Computed values

According to transition-state theory on r²SCAN+rVV10 (no better than guessing on published processes), the initial uptake of tetrakis(dimethylamido)hafnium after the inhibitor butanethiol (100 Pa; a full layer wherever it stays) on clean Cu(110) vs. amorphous HfO2 with 6.7 OH/nm² (partial pressure of the precursor: 10 Pa) (remark: this method missed its lab check on sticking probabilities; first steps on ideal surfaces, not a film's selectivity; one patch of a glass that a learned potential made; the limits are for a further step that takes 1 s or no time; this approach missed its lab check on selectivity; uptake on Cu(110) is rough; uptake on HfO2 may be too low) has a log10 uptake-rate ratio, Cu(110) over HfO2, at 150 °C (lower bound) of -44.4, a log10 uptake-rate ratio, Cu(110) over HfO2, at 250 °C (lower bound) of -37.7, an upper limit of log10(R_Cu(110)/R_HfO2) for uptake at 150 °C of -31.1 and an upper limit of log10(R_Cu(110)/R_HfO2) for uptake at 250 °C of -24.8.